Simulation summary

[HSE] tetragonal TaCu (P4/nmm): lowest zone-centre optic mode frequency (negative when imaginary) = 106.0 cm⁻¹
[DFT-LDA] cubic Nb2RuCu (Fm-3m): lowest zone-centre optic mode frequency (negative when imaginary) = 47.29 cm⁻¹
[r²SCAN] trigonal AuSnAs (P3m1): lowest zone-centre optic mode frequency (negative when imaginary) = 92.53 cm⁻¹
[r²SCAN] tetragonal Si4C3Ge (I-42m), +1% uniaxial strain along [110]: lowest zone-centre optic mode frequency (negative when imaginary) = 225.5 cm⁻¹
[GGA-PBEsol] tetragonal Rh4Ni (I4/m), at 10 GPa: lowest zone-centre optic mode frequency (negative when imaginary) = 173.2 cm⁻¹
[CHGNet 0.3.0 (machine-learned potential)] rhombohedral Pb3SnSe4 (R-3m): lowest zone-centre optic mode frequency (negative when imaginary) = 17.86 cm⁻¹
[PET-OMat-S (machine-learned potential)] orthorhombic ordered Cd0.5Hg0.25Zn0.25S (Pmm2): lowest zone-centre optic mode frequency (negative when imaginary) = 31.36 cm⁻¹
[PET-OMat-S (machine-learned potential)] rhombohedral ordered Mg0.25Hg0.75Se0.25Te0.75 (R3m): lowest zone-centre optic mode frequency (negative when imaginary) = 17.97 cm⁻¹